Formula & System & Functional & Remark & Result \\
\hline
H:In$_{0.5}$Ga$_{0.5}$P(001)-2×2 & reaction SiH4(g) + H* → SiH3* + H2(g) (exchange with a surface group; the molecule's H atom bonds to the surface group's H atom, and the rest of the molecule stays on the surface) at a surface P atom, one H adsorbed on each dimer, 1.28 nm² slab cell & transition-state theory on rev-vdW-DF2//r²SCAN+rVV10 & not checked against measurements; one random arrangement of the alloy & base-10 logarithm of the per-site rate (s⁻¹, per free site) of barrier crossing from the gas at 1 Torr and 400 °C -4.3; base-10 logarithm of the per-site rate (s⁻¹, per free site) of barrier crossing from the gas at 1 Torr and 550 °C -2.8; base-10 logarithm of the per-site rate (s⁻¹, per free site) of barrier crossing from the gas at 1 Torr and 700 °C -1.8; log10 k$_{ads}$→TS (k in s⁻¹) at 400 °C 2.8; log10 k$_{ads}$→TS (k in s⁻¹) at 550 °C 4.5 \\
Si(001)-(2×1):H surface with SB steps of the rebonded type, bare only at the reaction site & reaction SbH3(g) → SbH2* + H* (dissociative adsorption) at the two atoms of the upper terrace's last dimer (bare Si and bare Si), A = 4.73 nm² per surface cell & transition-state theory on HSE06-D3(BJ)//r²SCAN+rVV10 & r2SCAN+rVV10 missed its lab check on barriers; a barrierless path may exist; a lower path may exist & base-10 logarithm of the per-site rate (s⁻¹, per free site) of barrier crossing from the gas at 1 Torr and 600 °C 4.5; base-10 logarithm of the per-site rate (s⁻¹, per free site) of barrier crossing from the gas at 1 Torr and 800 °C 4.2; base-10 logarithm of the per-site rate (s⁻¹, per free site) of barrier crossing from the gas at 1 Torr and 1000 °C 4.1; log10 k$_{ads}$→TS (k in s⁻¹) at 400 °C 12.2; log10 k$_{ads}$→TS (k in s⁻¹) at 600 °C 12.3; log10 k$_{ads}$→TS (k in s⁻¹) at 800 °C 12.4 \\
(101)-oriented alpha-cristobalite SiO$_{2}$ with a silanol number of 4.9 OH/nm2 (all single silanols) & reaction Ga-O-H* + AlMe3 → Ga-O-AlMe2* + CH4 (next cycle's ligand exchange; following O-H* + GaMe3 → O-GaMe2* + CH4 and then O-GaMe2* + H2O → O-GaMe(OH)* + CH4 and then O-GaMe(OH)* + H2O → O-Ga(OH)2* + CH4; the grafted Ga is bonded to one O and one OH of the surface), in-plane supercell area of 1.63 nm² & transition-state theory on HSE06-D3(BJ)//r²SCAN+rVV10 & r2SCAN+rVV10 missed its lab check on barriers; the starting surface has a lower form & log10 reaction rate (s⁻¹ per free site, from the gas, 1 Torr, 400 °C) 4.3; log10 surface reaction rate constant (s⁻¹, from the adsorbed state, 100 °C) 3.6; log10 surface reaction rate constant (s⁻¹, from the adsorbed state, 200 °C) 5.6; log10 surface reaction rate constant (s⁻¹, from the adsorbed state, 300 °C) 6.9; log10 surface reaction rate constant (s⁻¹, from the adsorbed state, 400 °C) 7.8 \\
H-terminated Ge(110) (one H per surface Ge atom) & etch step (*Ge)(*GeH)2GeF + HF(g) → (*GeH)2GeF2 + *GeH (HF breaking the Ge-Ge back bond), simulation cell of 1.36 nm² & transition-state theory on r²SCAN+rVV10 & this method missed its lab check on barriers & log10 reaction rate (s⁻¹ per free site, from gas, 1 Torr, 25 °C) -18.9; log10 reaction rate (s⁻¹ per free site, from gas, 1 Torr, 250 °C) -9.4; log10 reaction rate (s⁻¹ per free site, from gas, 1 Torr, 600 °C) -4.3; log10 of the elementary-step rate constant in s⁻¹ from the adsorbed state at T = 25 °C -15.9; log10 of the elementary-step rate constant in s⁻¹ from the adsorbed state at T = 250 °C -3.7; log10 of the elementary-step rate constant in s⁻¹ from the adsorbed state at T = 600 °C 2.8 \\